{"compound": "melt-quenched amorphous InGaZnO4 (quench rate 270 K/ps)", "system": "In atom (with a share of the trapped electrons; neighbours O at 2.05, 2.21, 2.23, 2.26 and 2.39 Å; nearest metal In at 2.83 Å; 3.67 Å from the defect) at interstitial H (charge -1; as a hydroxyl; nearest metals Ga at 2.5 Å, In at 2.7 Å, Zn at 3.0 Å, In at 3.4 Å and In at 3.5 Å)", "method": "r2SCAN", "remark": "a learned potential made the glass; it may ionize in a larger cell; metals trap two of the electrons, and in HSE06 such forms are almost never as stable as charge +1", "gain of s electrons in the atom's sphere (relative to the same atom without the defect)": 0.08}